Simulation summary

| Formula | Space group | Case | measured | Method | Remark | Result |
|---|---|---|---|---|---|---|
| B1 CTi | - | (110) surface, 9.2 Å thick film | work function = 3.7 eV ((110) face) | LDA | - | work function 4.11 eV |
| tetragonal BLiO2 | - | (110) surface, 8.9 Å thick film | - | rSCAN | - | ionization energy 6.92 eV |
| Y | - | (0001)-oriented film, approx. thickness 11 Å, Zr instead of the outermost Y | - | PBE | - | density of states within about 0.2 eV of the Fermi level 1.930 states/eV per atom |
| α-B | - | (0001) surface, 8.3 Å thick film | B (phase not stated): work function = 4.6 eV (mean of literature values, surface cleanliness less certain) | r2SCAN | - | work function 4.92 eV |
| intermetallic PdNi5 | - | (100)-oriented film, ~8 Å slab cut parallel to {110} of the cubic parent structure, with Co occupying the outermost Ni sites | - | PBEsol | - | density of states within about 0.2 eV of the Fermi level 1.309 states/eV per atom; spin polarisation near the Fermi level -75.74 %; largest spin moment on one atom 1.935 μB |
| vanadium molybdenum tungsten oxide V2MoWO8 | P1 | - | - | WC | - | magnetic moment 0.31 μB per atom |
| ordered Ca0.5Sr0.5F2 | R-3m | (11-20) surface, 7.9 Å thick film | - | PBEsol | - | surface energy 0.56 J/m² |
| AlBP2 | P-4m2 | - | - | PBEsol+D3 | doubtful: the cell and its end members may not have kept one structure | energy of mixing from BP and AlP in the F-43m structure 246.4 meV/atom |
| rhenium molybdenum oxide ReMoO6 | P4/nmm | tantalum dopant on a rhenium site (Ta_Re), 1 in every 4 substituted | - | PBE | doubtful | substitution energy -3.34 eV |
| Co2Si | Pnma | - | - | r2SCAN | - | density of states within about 0.4 eV of the Fermi level 0.665 states/eV per atom; spin polarisation near the Fermi level -31.51 %; largest spin moment on one atom 1.073 μB |
| B1 CdO | - | neutral cadmium self-interstitial (Cd_i), calculated in a cell of 32 atoms | - | WC | - | calculated gap between filled and empty levels 0.000 eV |
| LaYAl2O6 | R32 | - | - | LDA | - | formation energy -3.77 eV per atom |
| MoSTe3W | C2/m | isolated sheet, 2 layers thick | - | LDA | - | cleavage energy 0.22 J/m² |
| GeSe2 | Fdd2 | (010) surface, 21.3 Å thick film | - | LDA | - | mean distance to the nearest neighbour 2.362 Å; distance between the film's outermost nuclei 20.18 Å; shortest distance between two atoms 2.345 Å |
| B27 SiTi | - | (001) surface, 9.9 Å thick film | - | PBE | doubtful: it includes the strain energy of another functional's geometry | surface energy 2.42 J/m² |
| HfO3S2SeZr | - | isolated sheet | - | SCAN | doubtful: it includes the strain energy of another functional's geometry | energy of mixing from HfZrSeS5 and HfZrSeO5 as such sheets 141.4 meV/atom |